{"formula": "monoclinic FePd2Ni", "sg": "P2/m", "xc": "LDA", "mean atomic volume [Å^3/atom]": 13}
{"formula": "tetragonal SrTe3", "sg": "P-421m", "case": "under 2 GPa", "xc": "HSE06", "mean atomic volume [Å^3/atom]": 31}